Calculated properties

IrAl (space group #221) by PBEsol on rescaled r2SCAN geometries (remark: not checked against measurements) → bulk Sharvin conductance per unit area in the [10-1] direction at 300 K 0.321 ×10¹⁵ S/m²
NbSi2 (space group P6222) by PBEsol + non-self-consistent spin-orbit coupling on rescaled r2SCAN geometries (remark: not checked against measurements) → bulk Sharvin conductance per unit area in the [11-20] direction at 300 K 0.360 ×10¹⁵ S/m²
Ir (space group Fm-3m) by r²SCAN (remark: not checked against measurements) → bulk Sharvin conductance per unit area in the [001] direction at 300 K 2.02 ×10¹⁵ S/m²
zirconium(III) nitride (space group #225) by r²SCAN (remark: not checked against measurements) → bulk Sharvin conductance per unit area in the [100] direction at 300 K 1.05 ×10¹⁵ S/m²
ruthenium monoaluminide (space group #221) by RPBE on rescaled r2SCAN geometries (remark: not checked against measurements) → bulk Sharvin conductance per unit area in the [10-1] direction at 300 K 1.33 ×10¹⁵ S/m²
nickel monosilicide (space group #62) by PBEsol on rescaled r2SCAN geometries (remark: not checked against measurements) → bulk Sharvin conductance per unit area in the [100] direction at 300 K 0.654 ×10¹⁵ S/m²
Pd2Si (space group P-62m) by PBEsol + non-self-consistent spin-orbit coupling on rescaled r2SCAN geometries (remark: not checked against measurements) → bulk Sharvin conductance per unit area in the [11-20] direction at 300 K 0.350 ×10¹⁵ S/m²
iridium monosilicide (space group #62) by RPBE on rescaled r2SCAN geometries (remark: not checked against measurements) → bulk Sharvin conductance per unit area in the [10-1] direction at 300 K 0.267 ×10¹⁵ S/m²